Computed values

Q: What does HSE give for monoclinic ZrTi2O6 [C2]?
A: The calculated largest eigenvalue gap in the neighborhood of the Fermi level is 5.478 eV and the calculated energy of the lowest unoccupied state relative to the highest occupied state is 5.478 eV.

Task: estimate the DD-r2SCANH result for a neutral F vacancy (4-fold site) in CsCOF3 [P21/c] (24-atom cell).
Answer: calculated largest eigenvalue gap in the neighborhood of the Fermi level 7.162 eV, calculated energy of the lowest unoccupied state relative to the highest occupied state 7.162 eV, total spin moment ms of the cell 1 Bohr magnetons and largest on-site spin moment 0.356 Bohr magnetons

Q: What does RS-DDH give for teepleite (Na2H4BO4Cl)?
A: The calculated largest eigenvalue gap in the neighborhood of the Fermi level is 9.096 eV and the calculated energy of the lowest unoccupied state relative to the highest occupied state is 9.096 eV.

Task: estimate the LDA result for a Sn-on-Al substitution in tetragonal ordered AgGa0.5Al0.5Se2 [I-4] (on 1 of 4 sublattice sites).
Answer: calculated largest eigenvalue gap in the neighborhood of the Fermi level 0.213 eV and calculated energy of the lowest unoccupied state relative to the highest occupied state 0.000 eV

Q: What does HSE give for orthorhombic ordered In0.8Al0.2P0.6As0.4 [Imm2]?
A: The calculated largest eigenvalue gap in the neighborhood of the Fermi level is 1.339 eV and the calculated energy of the lowest unoccupied state relative to the highest occupied state is 1.339 eV.

Q: What does DSH give for Pb4CdTe5 [C2/m]?
A: The calculated largest eigenvalue gap in the neighborhood of the Fermi level is 0.711 eV and the calculated energy of the lowest unoccupied state relative to the highest occupied state is 0.711 eV.

Q: What does HSE give for an I-on-Se substitution in tetragonal BeZnSe2 [P-4m2] (on 1 of 16 sublattice sites)?
A: The calculated largest eigenvalue gap in the neighborhood of the Fermi level is 2.925 eV and the calculated energy of the lowest unoccupied state relative to the highest occupied state is 0.000 eV.

Q: What does r²SCAN give for a neutral F vacancy in SrCuF4 [I4/mcm] (24-atom cell)?
A: The calculated largest eigenvalue gap in the neighborhood of the Fermi level is 1.916 eV and the calculated energy of the lowest unoccupied state relative to the highest occupied state is 0.000 eV.

Q: What does LDA give for cubic K3CoN6O12 [Fm-3]?
A: The calculated largest eigenvalue gap in the neighborhood of the Fermi level is 2.635 eV and the calculated energy of the lowest unoccupied state relative to the highest occupied state is 2.635 eV.

Q: What does HSE give for a Fe-on-Ga substitution (next to 1 In, 1 S and 2 Se) in a sheet of ordered In0.25Ga0.75Se0.75S0.25 (on 1 of 12 sublattice sites) (remark: doubtful)?
A: The calculated largest eigenvalue gap in the neighborhood of the Fermi level is 1.401 eV.

Task: estimate the HSE result for C substituting for O (site 1 of 4) in LaTaO4 [Cmc21] (6.25% C).
Answer: calculated largest eigenvalue gap in the neighborhood of the Fermi level 2.411 eV, calculated energy of the lowest unoccupied state relative to the highest occupied state 2.411 eV, total spin moment ms of the cell 2 Bohr magnetons and largest on-site spin moment 1.071 Bohr magnetons

Task: estimate the r²SCAN result for a Ge-on-Si substitution in orthorhombic Cu2CdSiS4 [Pmn2_1] (on 1 of 4 sublattice sites).
Answer: calculated largest eigenvalue gap in the neighborhood of the Fermi level 1.248 eV and calculated energy of the lowest unoccupied state relative to the highest occupied state 1.248 eV
When undoped Cu2CdSiS4 (wurtz-stannite, Pmn21) is measured, the band gap is 2.45 eV (300 K, indirect).